Simulation summary

Compound; Space group; Case; Theory; Remark; Result
La2PdCu; Amm2; -; DFT (LDA); -; volume 23.5 Å³ per atom
LaAgMg5; P4/mmm; -; DFT (PBEsol); -; "density of states within about 0.4 eV of the Fermi level 0.743 states/eV per atom; shear modulus (Hill average) 16.55 GPa; Young's modulus (Hill average) 43.73 GPa; elastic constant C11 54.27 GPa; elastic constant C12 35.39 GPa; elastic constant C13 31.74 GPa"
beta1-Cu3Al; Fm-3m; [001] axis strained uniaxially by +2%; hybrid DFT (HSE06); -; theoretical band gap 0.00 eV
Mn3Pb; P4mm; -; MACE-MPA-0 (machine-learned potential); doubtful; elastic Debye temperature 269.4 K
K2TlAsCl6; R3; biaxially strained by +0.8% in the (11-20) plane; DFT (LDA); doubtful: the cells may differ in a second way, such as a distortion that only some of them made, so their differences needn't come from the stated change; theoretical band gap 2.33 eV
LaRu2GeP; I4mm; -; hybrid DFT (HSE06); -; bulk modulus 135 GPa
ordered In0.5Ga0.5Sb0.25As0.75; P3m1; -; DFT (r2SCAN); without LO-TO splitting; top optical phonon 256 cm⁻¹
MgZrTa; Cmme; -; HSE12; -; theoretical band gap 0.00 eV
boron nitride (BN); F-43m; [001] axis strained uniaxially by +2.4%; AM05; -; lowest optical phonon at the zone centre (negative if imaginary) 1020 cm⁻¹
ordered Cs0.25Rb0.5Na0.25F; Imm2; -; DFT (r2SCAN); -; "lowest optical phonon at the zone centre (negative if imaginary) 21.07 cm⁻¹; mean electronic relative permittivity 2.072; long-wavelength refractive index (mean over directions) 1.439"
CdN6; C2; -; DFT (LDA); -; mean electron mass 0.70 electron masses
Cs4OCl2; I4/mmm; -; DFT (PBEsol); doubtful; hole mass (harmonic mean over directions) 0.906 m_e
Sc6AlN7; Immm; -; DFT (PBEsol); -; "shear modulus (Hill average) 162.8 GPa; Young's modulus (Hill average) 390.5 GPa; Poisson's ratio (Hill average) 0.199; longitudinal speed of sound in a polycrystal 9.989 km/s; transverse speed of sound in a polycrystal 6.122 km/s; elastic Debye temperature 910.9 K"
Mg2Sc2Ag3Zn; P-4m2; -; SG4; -; volume 18.2 Å³ per atom
Mg3Pt2Ag; P4/mmm; -; DFT (PBEsol); without LO-TO splitting; top optical phonon 318 cm⁻¹
1T-TiS2; P-3m1; +3.6% shear strain between [1-100] and [11-20]; GFN1-xTB (tight binding); without LO-TO splitting; top optical phonon 312 cm⁻¹